At the DFT-r2SCAN level, the (110) surface of V3Sn (space group Pm-3n) (ending in half a plane of V over 2 Sn) shows an E_vac − E_F of 4.26 eV.
According to DFT-r2SCAN, the (100) antifluorite Rh2P surface (terminated by half a plane of P over 2 Rh) has an E_vac − E_F of 4.94 eV.